Computed values

At the PBEsol level, $\mathrm{V_{Fe}}^{0}$ in FeMnAl$_2$ [P4/mmm] (32 atoms per supercell, pure elements as reference) (remark: doubtful: the cells may be in different spin or electronic states, so their differences needn't come from the stated change) shows an energy of formation of 1.00 eV.